* tetragonal molybdenum dioxide: TM DOS near EF (about ±0.2 eV) 0.234 states/eV per atom, spin polarisation near the Fermi level 88.87 %, largest on-site spin moment 1.802 μ_B
* HfPdAg (I4mm), uniaxial [110] strain of -0.5%: vdW-DF2 DOS near EF (about ±0.2 eV) 0.463 states/eV per atom, average band velocity magnitude at EF 4.763 10⁵ m/s, elastic strain energy 0.261 meV/atom, applied uniaxial stress (σ > 0 for tension) -0.879 GPa
* Ru₃Rh₂Co₂ (R3̄m): r2SCAN meta-GGA DOS near EF (about ±0.2 eV) 1.145 states/eV per atom, spin polarisation near the Fermi level -14.51 %, largest on-site spin moment 1.983 μ_B
* body-centered cubic tungsten: HSE06 hybrid DFT DOS near EF (about ±0.2 eV) 0.284 states/eV per atom, average band velocity magnitude at EF 10.26 10⁵ m/s
* ZnSnGePAs (P1), -1% equibiaxial strain in (001): DFT (PBEsol) DOS near EF (about ±0.2 eV) 0.058 states/eV per atom, elastic strain energy 1.784 meV/atom, average in-plane stress (σxx + σyy)/2 (tensile > 0) -1.336 GPa
* Zr₃MoCN₃ (P4/mmm): HSE06 hybrid DFT DOS near EF (about ±0.2 eV) 0.370 states/eV per atom, G_VRH 165.7 GPa, E_VRH 416.0 GPa, C11 546.2 GPa, C12 119.4 GPa, C13 148.6 GPa
* Bi₂FeScO₆ (P4/mmm): r2SCAN meta-GGA (remark: doubtful) DOS near EF (about ±0.2 eV) 0.387 states/eV per atom, spin polarisation near the Fermi level -77.94 %, largest on-site spin moment 1.848 μ_B
* TiWCo₅Pt (Pmm2): HSEsol DOS near EF (about ±0.2 eV) 0.470 states/eV per atom
* Hf4AlC2Se (P-6m2): optB88-vdW DOS near EF (about ±0.2 eV) 0.199 states/eV per atom
* Au (gold) (Cmcm): DFT (PBEsol) DOS near EF (about ±0.2 eV) 0.300 states/eV per atom, average band velocity magnitude at EF 12.42 10⁵ m/s, G_VRH 28.22 GPa, E_VRH 80.27 GPa, Hill-averaged Poisson ratio 0.422, polycrystalline longitudinal sound velocity 3.307 km/s; vs experiment: Au (Fm-3m): Young's modulus = 81 GPa (hard), Poisson's ratio = 0.44 (293 K), longitudinal speed of sound = 3.24 km/s (approximate); Au (fcc, Fm-3m): shear modulus = 27.6 GPa (293 K)
* ordered Al₀.₂₅Ga₀.₇₅As₀.₂₅Sb₀.₇₅ (P3m1): MS-PBEl DOS near EF (about ±0.2 eV) 0.031 states/eV per atom
* Pt₈Sn (I4/mmm): v2-sregTM DOS near EF (about ±0.2 eV) 0.994 states/eV per atom
* ordered ZrAs₀.₂₅P₀.₇₅ (Pm3̄m): r2SCAN meta-GGA (remark: doubtful) DOS near EF (about ±0.2 eV) 0.422 states/eV per atom
* LaIrSn2 (Cmcm): r2SCAN+rVV10+SOC DOS near EF (about ±0.2 eV) 0.442 states/eV per atom
* PtCu₂Al (P4/mmm): DFT-LDA DOS near EF (about ±0.2 eV) 0.400 states/eV per atom, average band velocity magnitude at EF 6.453 10⁵ m/s
* ordered Mg₀.₄Cd₀.₄Zn₀.₂Te (R3m): SCAN+rVV10 DOS near EF (about ±0.2 eV) 0.311 states/eV per atom